Calculations on a bismuth-for-silicon substitution (Bi_Si) (site 4 of 5) in orthorhombic Si5C7 (space group Pmm2) (site fraction 1/20) with HSEsol yield a density of states within about 0.4 eV of the Fermi level of 0.117 states/eV per atom. Calculations on a phosphorus-for-nitrogen substitution (P_N) in cubic Ca3ZnN (space group Pm-3m) (site fraction 1/8) with HSE yield a density of states within about 0.4 eV of the Fermi level of 0.435 states/eV per atom. With OFR2, we obtain for Bi substituting for Mo (site 2 of 2) in VMo2TaS8 (space group Pmm2) (1 in 4) (remark: doubtful: the cells may be in different spin or electronic states, so their differences needn't come from the stated change) a density of states within about 0.4 eV of the Fermi level of 0.427 states/eV per atom. Calculations on a neutral Al vacancy (site 4 of 4) in CaMg3Al8 (space group P3m1) (36-atom cell) with SCAN+rVV10 yield a density of states within about 0.4 eV of the Fermi level of 0.429 states/eV per atom. Calculations on a neutral yttrium-on-calcium antisite (Y_Ca) in tetragonal CaY2SnN (space group P4/mmm) (30-atom simulation cell) with GGA-PBEsol yield a density of states within about 0.4 eV of the Fermi level of 0.455 states/eV per atom. With GGA-PBEsol, we obtain for a neutral Pt vacancy (site 1 of 3) in La2Pt4AuSn3 (space group P-4m2) (30-atom cell) a density of states within about 0.4 eV of the Fermi level of 0.565 states/eV per atom. Calculations on a bismuth-for-indium substitution (Bi_In) (site 2 of 2) in trigonal Sc9In3N2 (space group P-3m1) (site fraction 1/6) with HSE12s yield a density of states within about 0.4 eV of the Fermi level of 0.725 states/eV per atom. Calculations on a neutral Y-on-Ir antisite in Mg3Y4Ir (space group P4/mmm) (32-atom cell) with r²SCAN+SOC yield a density of states within about 0.4 eV of the Fermi level of 0.857 states/eV per atom. With r²SCAN, we obtain for a neutral Se vacancy (site 2 of 8) in TaSn2PtSe8 (space group Pm) (36-atom cell) (remark: doubtful: the average over energy may be far from the value at the Fermi level itself, and can even change the other way) a density of states within about 0.4 eV of the Fermi level of 0.231 states/eV per atom. Calculations on neutral boron at an interstitial site (B_i) in monoclinic Sr3Mg2In9 (space group C2/m) (28-atom simulation cell) with GGA-PBEsol yield a density of states within about 0.4 eV of the Fermi level of 0.352 states/eV per atom. With GGA-PBEsol, we obtain for tetragonal LaRh4Ge2 (space group P4_2/mnm) a density of states within about 0.4 eV of the Fermi level of 0.702 states/eV per atom, a shear modulus (Hill average) of 67.63 GPa, a Young's modulus (Hill average) of 180.5 GPa, an elastic constant C11 of 229.2 GPa, an elastic constant C12 of 170.5 GPa and an elastic constant C13 of 138.2 GPa. With BEEF-vdW, we obtain for monoclinic Hf5TiN6 (space group P2/m) a density of states within about 0.4 eV of the Fermi level of 0.345 states/eV per atom.